Simulation summary

(H3O)Cl·H2O in P21/c by r2SCAN+rVV10 -> shear modulus 8.7 GPa, Young's modulus 22.8 GPa, Poisson ratio 0.31, density 1.59 g/cm³, hydrostatic bulk modulus 19.3 GPa, universal anisotropy index 0.75 [experiment: density 1.46 g/cm³ (solid)]
monoclinic Ni$_{8}$Rh$_{2}$Ge in C2/m, no. 12 by r2SCAN meta-GGA -> electrons per atom (filled shells, Ni 3d) 8.8, band centre from the Fermi level (filled shells, Ni 3d) -2.18 eV, electrons per atom (filled shells, Rh 4d) 8.3, band centre from the Fermi level (filled shells, Rh 4d) -3.16 eV, electrons per atom (filled shells, Ge 4s) 1.5, band centre from the Fermi level (filled shells, Ge 4s) -10.05 eV
As2Ni4Tm in P4_2/mnm, no. 136 by r2SCAN meta-GGA -> states at the Fermi level 0.67 per eV per atom
Y4MnS7 in Cm by r2SCAN shifted to the HSE06 gap -> computed onset above band gap 0.79 eV, onset of direct absorption at 10 per μm 3.59 eV, direct absorption at 589 nm 0.39 per μm, efficiency of an ideal solar cell 0.5 μm thick by direct absorption 11.5 %
monoclinic CsMo$_{3}$O$_{9}$ in C2/m, no. 12 by r2SCAN+U -> energy above hull 34 meV/atom, density 4.63 g/cm³
orthorhombic BaLaAgTeS$_{2}$ in Cmcm, no. 63 by r2SCAN+rVV10 -> field gradient Vzz (La) 7.11 ×10²¹ V/m², field gradient's asymmetry (La) 0.99, quadrupole coupling size (La) 35.4 MHz, highest NQR line (La) 6.80 MHz, field gradient Vzz (Te) -13.1 ×10²¹ V/m², field gradient's asymmetry (Te) 0.17
tetragonal Pd$_{9}$Ag$_{2}$Au in P4/mmm, no. 123 by r2SCAN meta-GGA (remark: metallic, and in good metals electrons carry most of the heat) -> bulk over shear modulus 3.29, longitudinal sound speed 4.33 km/s, transverse sound speed 2.01 km/s, mean sound speed 2.27 km/s, Debye temperature 271 K, minimum lattice thermal conductivity 0.75 W/(m K)
tetragonal Zr$_{4}$FeGa in P4/mcc, no. 124 by r2SCAN meta-GGA -> field gradient Vzz (Zr) 7.29 ×10²¹ V/m², field gradient's asymmetry (Zr) 0.63, quadrupole coupling size (Zr) 31.0 MHz, highest NQR line (Zr) 8.72 MHz, field gradient Vzz (Fe) -3.29 ×10²¹ V/m², field gradient's asymmetry (Fe) 0.00
monoclinic Rb$_{2}$Li$_{2}$CeO$_{4}$ in C2/m, no. 12 by r2SCAN meta-GGA -> electron mass (along b) 12 m_e
orthorhombic Mn$_{5}$Sb in Cmmm, no. 65 by r2SCAN meta-GGA (remark: metallic, and in good metals electrons carry most of the heat) -> bulk over shear modulus 1.31, longitudinal sound speed 4.40 km/s, transverse sound speed 2.71 km/s, mean sound speed 2.99 km/s, Debye temperature 355 K, minimum lattice thermal conductivity 0.87 W/(m K)
monoclinic RhBr$_{3}$ (rhodium bromide) in C2/m, no. 12 by r2SCAN+rVV10 -> hole density of states mass 2.3 m_e, effective density of valence states at 300 K 8.5e+19 per cm³, distance to the next valence band 0.15 eV
triclinic Ba$_{4}$Co$_{3}$NbO$_{12}$ in P1, no. 1 by HSE06 hybrid DFT -> computed band gap 2.51 eV
Ag2Ba2S5U in C2/m, no. 12 by r2SCAN+rVV10 -> site moments (U) 1.93 μB
orthorhombic La$_{5}$Co$_{6}$ in Cmmm, no. 65 by r2SCAN meta-GGA -> net moment 0.00 μB per atom
monoclinic ZnGe$_{2}$VO$_{6}$ in P2$_{1}$/c, no. 14 by r2SCAN meta-GGA -> mean spins with what they induce (V) 2.91 μB
trigonal InHfS$_{2}$ in P3m1, no. 156 by r2SCAN+rVV10 -> resistivity times mean free path along worst axis 94.6 ×10⁻¹⁶ Ω m²